inward diffusion of N at the ferromagnetic Co(0001) surface, the most weakly bound atom of an adsorbed layer of 10.5 N atoms/nm² (5 per cell), with the others left on the surface, from its most stable site on the surface to that up to 2.15 Å deep by RPBE on rescaled rev-vdW-DF2 geometries (remark: not checked against measurements; a lower route may have been missed) -> overall barrier height excluding zero-point energy 0.81 eV
H-terminated Ge(111) with one H per top-layer Ge atom, etch step (*Ge)GeH2(OH) + H(g) → *Ge• + GeH3(OH)(g) (H• breaking the last Ge-Ge back bond), 1.25 nm² slab cell by RPBE//r2SCAN+rVV10 (remark: r2SCAN+rVV10 missed its lab check on barriers; no saddle was found; semilocal DFT tends to lower or remove radicals' barriers) -> overall barrier height with desorption, max(E_j − E_i) for state j after state i 0.04 eV
near-surface F diffusion into the Al-terminated NiAl(100) slab, most weakly bound F adatom at a coverage of 10.6 atoms/nm² (7 per cell), the rest remaining adsorbed, from its most stable surface site to its most stable subsurface site within 2.15 Å of the surface by r2SCAN+rVV10 on rescaled rev-vdW-DF2 geometries (remark: not checked against measurements; metastable, as a structure with a displaced host atom lies lower; a lower minimum on the outer side makes the barrier from there higher; the saddle leads to a state with a displaced host atom) -> overall barrier height excluding zero-point energy 2.14 eV
outward C diffusion at ZrSi₂(021) (Si-terminated), lattice axes ordered c < a < b, 1.6 C/nm², outward from the preferred site in the top 2.58 Å to the preferred surface site by BEEF-vdW on rescaled rev-vdW-DF2 geometries (remark: not checked against measurements; a host atom moved far off its site) -> overall barrier height excluding zero-point energy 1.02 eV
carbon diffusion from below toward the Ru(101̄1) surface, 1.5 C atoms/nm², from the lowest-energy site at a depth of 2.15–4.3 Å to the lowest-energy site within 2.15 Å below the surface by rev-vdW-DF2 (remark: this method missed its lab check) -> overall barrier height excluding zero-point energy 1.62 eV, ZPE(TS) − ZPE(IS) -0.02 eV, pre-exp. factor (300 °C) 7.7e+12 s⁻¹
α-phase Al₂O₃(0001) surface after hydroxylation, with an areal density of bridging OH of 15.3 nm⁻², reaction O-H* + Co(iPr-amd)2 → O-Co(iPr-amd)* + HiPr-amd (first ligand exchange; iPr-amd = N,N'-diisopropylacetamidinato), in-plane supercell area 1.37 nm² by ωB97M-V//r2SCAN+rVV10 (remark: r2SCAN+rVV10 missed its lab check on barriers; the path ends above the lowest product, and the step's own rise may be far lower) -> overall kinetic barrier for reaction and desorption (largest cumulative climb between any state and a later one) 1.28 eV
α-cristobalite SiO₂(101) surface with 4.9 single silanol groups/nm², reaction O-H* + InMe2(dmp) → O-InMe(dmp)* + CH4 (first ligand exchange; dmp = 3-dimethylaminopropyl), A_cell = 1.63 nm² by RPBE//r2SCAN+rVV10 (remark: r2SCAN+rVV10 missed its lab check on barriers; includes a rearrangement after desorption) -> overall kinetic barrier (largest E_later − E_earlier over all pairs of states, counting desorption) 0.96 eV
inward diffusion of N at the Mo(111) surface, the most weakly bound atom of an adsorbed layer of 9.7 N atoms/nm² (5 per cell), with the others left on the surface, from its most stable site on the surface to that up to 2.15 Å deep by RPBE on rescaled rev-vdW-DF2 geometries (remark: not checked against measurements; the layer reconstructs the surface, and other reconstructions may be lower; a whole plane shifted sideways, so it may depend on the slab's size; the saddle leads to a state with another adatom moved) -> overall barrier height excluding zero-point energy 2.21 eV
pristine rutile SnO₂(110), etch step *Sn + *OH + HCl(g) → *Sn-Cl + H2O(g) (HCl turning OH into H2O; once the site has reacted with 1 HCl), A_cell = 1.29 nm² by r2SCAN+rVV10 (remark: not checked against measurements; a better way to the gas may need less; no saddle was found; sensitive to the slab's thickness) -> overall barrier height (greatest energy of any state above any preceding one, desorption steps included) 2.27 eV
fluorinated m-HfO₂(1̄11) with 18.3 F/nm², ligand transfer F* + B(OCH3)3 → OCH3* + BF(OCH3)2, which hands OCH3 to a top Hf atom (originally bonded to 5 F and 3 O), 1.31 nm² slab cell by rev-vdW-DF2//r2SCAN+rVV10 (remark: r2SCAN+rVV10 missed its lab check on barriers; a higher saddle may lie on the way; other bonds change too; the barrier may be largely the molecule's release from another site; the product has a lower form; the starting site has a lower form; the surface is metastable, as it has a lower form) -> overall barrier height with desorption, max(E_j − E_i) for state j after state i 0.84 eV
outward diffusion of B at the Ni/Si-terminated NiSi(010) surface, axes b < a < c, 1.7 B atoms/nm², from its most stable site up to 2.15 Å deep to that on the surface by RPBE on rescaled rev-vdW-DF2 geometries (remark: not checked against measurements; a host atom moved far off its site; metastable, as a structure with a displaced host atom lies over 1 eV lower) -> overall barrier height excluding zero-point energy 0.43 eV
near-surface F diffusion into the Al-terminated RuAl(100) slab, most weakly bound F adatom at a coverage of 9.8 atoms/nm² (7 per cell), the rest remaining adsorbed, from its most stable surface site to its most stable subsurface site within 2.15 Å of the surface by RPBE on rescaled rev-vdW-DF2 geometries (remark: not checked against measurements; the saddle leads to a state with another adatom moved) -> overall barrier height excluding zero-point energy 2.66 eV
bare (101̄0)-oriented AlN substrate, etch step *NH2 + *NH → *N + NH3(g) (NH3 forming from NH2 and a neighbouring NH; once the site has reacted with 3 HBr), A_cell = 0.93 nm² by rev-vdW-DF2//r2SCAN+rVV10 (remark: not checked against measurements; a better way to the gas may need less; the initial surface may have a lower form) -> overall barrier height (greatest energy of any state above any preceding one, desorption steps included) 4.07 eV
N diffusion from a deeper to a shallower site at Al/Ir-terminated IrAl(110), 3 N adatoms per cell (5.9 nm⁻²), the most weakly bound one resurfacing from its preferred site at most 2.15 Å deep to its preferred surface site while the rest remain adsorbed by RPBE on rescaled rev-vdW-DF2 geometries (remark: not checked against measurements; the layer reconstructs the surface, and other reconstructions may be lower; a lower route may have been missed; the saddle leads to a state with another adatom moved) -> overall barrier height excluding zero-point energy 0.59 eV
outward H diffusion at stepped Rh(211), 11 H adatoms per cell (15.5 nm⁻²), the most weakly bound one resurfacing from its preferred site at most 2.15 Å deep to its preferred surface site while the rest remain adsorbed by r2SCAN+rVV10 on rescaled rev-vdW-DF2 geometries (remark: not checked against measurements; the slab may have a lower magnetic state) -> overall barrier height excluding zero-point energy 0.13 eV
outward diffusion of N at the Si-terminated NbSi2(10-12) surface, the most weakly bound atom of an adsorbed layer of 4.9 N atoms/nm² (5 per cell), with the others left on the surface, from its most stable site up to 2.15 Å deep to that on the surface by r2SCAN+rVV10 on rescaled rev-vdW-DF2 geometries (remark: not checked against measurements) -> overall barrier height excluding zero-point energy 0.70 eV
oxygen diffusion from below toward the Pd(111) surface, adsorbed oxygen at 10.1 atoms per nm² (6 per cell), only the most loosely bound atom below the surface, moving from its most favorable site between 2.15 and 4.3 Å deep to the most favorable one at most 2.15 Å deep by r2SCAN+rVV10 on rescaled rev-vdW-DF2 geometries (remark: not checked against measurements; the saddle leads to a state with another adatom moved) -> overall barrier height excluding zero-point energy 0.66 eV
fully Si–OH terminated 4H-SiC(0001) surface, reaction O-H* + SiH3(NiPr2) → O-SiH3* + HNiPr2 (first ligand exchange), in-plane supercell area 0.98 nm² by HSE06-D3(BJ)//r2SCAN+rVV10 (remark: r2SCAN+rVV10 missed its lab check on barriers; a higher saddle may lie on the way; a lower path may exist; includes a rearrangement after desorption; on the hexagonally stacked one of this polytype's two terraces) -> overall kinetic barrier for reaction and desorption (largest cumulative climb between any state and a later one) 0.68 eV
nitrogen diffusion from below toward the W(100) surface, areal density 1.2 N atoms/nm², from the strongest binding site no more than 2.15 Å below the surface to the strongest one on it by BEEF-vdW on rescaled rev-vdW-DF2 geometries (remark: the same calculation in rev-vdW-DF2 missed its lab check) -> overall barrier height excluding zero-point energy 1.96 eV
HfF₄(100), ligand transfer F* + WCl6 → Cl* + WFCl5, which hands Cl to a top Hf atom (originally bonded to 6 F), 1.52 nm² slab cell by r2SCAN+rVV10 (remark: this method missed its lab check on barriers; a more strongly bound state lies off this path) -> overall barrier height with desorption, max(E_j − E_i) for state j after state i 0.88 eV
N diffusion into the Pt(111) surface, weakest-bound N_ads of 5 per cell (10.6 atoms nm⁻²), starting in the first 2.15 Å below the surface and ending 2.15–4.3 Å below it, both at minimum-energy sites, coadsorbates staying on the surface by BEEF-vdW on rescaled rev-vdW-DF2 geometries (remark: not checked against measurements) -> overall barrier height excluding zero-point energy 1.10 eV
hydroxylated β-Ga₂O₃ substrate, (010) face, OH site density 5.8 nm^-2 (terminal) and 5.8 nm^-2 (bridging), reaction O-H* + Sn(OMe)4 → O-Sn(OMe)3* + MeOH (first ligand exchange), in-plane supercell area 1.37 nm² by HSE06-D3(BJ)//r2SCAN+rVV10 (remark: r2SCAN+rVV10 missed its lab check on barriers; a higher saddle may lie on the way; other bonds change too; the path ends above the lowest product, and the step's own rise may be far lower) -> overall kinetic barrier for reaction and desorption (largest cumulative climb between any state and a later one) 2.77 eV
hydroxylated bixbyite Y₂O₃(111), OH_br density = 3.1 nm⁻² (br = bridging), reaction O-H* + TiCl4 → O-TiCl3* + HCl (first ligand exchange), in-plane supercell area 1.94 nm² by r2SCAN+rVV10 (remark: this method missed its lab check on barriers; a lower path may exist; other bonds change too) -> overall kinetic barrier for reaction and desorption (largest cumulative climb between any state and a later one) 1.19 eV
outward diffusion of N at the Sc-terminated ScSi(010) surface, axes c < a < b, 1.7 N atoms/nm², from its most stable site up to 2.15 Å deep to that on the surface by BEEF-vdW on rescaled rev-vdW-DF2 geometries (remark: not checked against measurements) -> overall barrier height excluding zero-point energy 1.24 eV